{"compound": "Mg₂YAu", "space_group": "Cmcm, orthorhombic", "method": "DFT (PBEsol)", "remark": "without LO-TO splitting", "highest optical phonon frequency at Γ [cm⁻¹]": 266}
{"compound": "Nb₂ZnAl₃", "space_group": "P6₃/mmc, hexagonal", "method": "DFT (PBEsol)", "remark": "without LO-TO splitting", "highest optical phonon frequency at Γ [cm⁻¹]": 539}
{"compound": "Sr6SeTe5", "space_group": "C2/m", "method": "MACE-MPA-0 (machine-learned potential)", "remark": "without LO-TO splitting", "highest optical phonon frequency at Γ [cm⁻¹]": 141}
{"compound": "half-Heusler TiIrAs", "space_group": "F-43m", "method": "DFT (PBEsol)", "remark": "without LO-TO splitting", "highest optical phonon frequency at Γ [cm⁻¹]": 256}
{"compound": "Ge₄C", "space_group": "R-3m, rhombohedral", "method": "DFT (PBEsol)", "remark": "without LO-TO splitting", "highest optical phonon frequency at Γ [cm⁻¹]": 626}
{"compound": "InAlBi2", "space_group": "I-42d", "method": "DFT (PBEsol)", "remark": "without LO-TO splitting", "highest optical phonon frequency at Γ [cm⁻¹]": 281}
{"compound": "Ti₃Ru₂", "space_group": "P4/mmm, tetragonal", "method": "MACE-MPA-0 (machine-learned potential)", "remark": "without LO-TO splitting", "highest optical phonon frequency at Γ [cm⁻¹]": 330}
{"compound": "CrRu₅", "space_group": "Cm, monoclinic", "method": "DFT (PBEsol)", "remark": "without LO-TO splitting", "highest optical phonon frequency at Γ [cm⁻¹]": 289}
{"compound": "TaW₂Mo₂", "space_group": "R-3m, rhombohedral", "method": "EAM (force field)", "remark": "without LO-TO splitting", "highest optical phonon frequency at Γ [cm⁻¹]": 233}
{"compound": "NbW₃Mo", "space_group": "Fmm2, orthorhombic", "method": "MACE-MPA-0 (machine-learned potential)", "remark": "without LO-TO splitting", "highest optical phonon frequency at Γ [cm⁻¹]": 223}
{"compound": "Ti₂PtAgAl₂", "space_group": "P-6m2, hexagonal", "method": "PET-OMat-S (machine-learned potential)", "remark": "without LO-TO splitting", "highest optical phonon frequency at Γ [cm⁻¹]": 317}
{"compound": "Hf₅TiN₅", "space_group": "C2/m, monoclinic", "method": "PET-OMAD-S (machine-learned potential)", "remark": "without LO-TO splitting", "highest optical phonon frequency at Γ [cm⁻¹]": 576}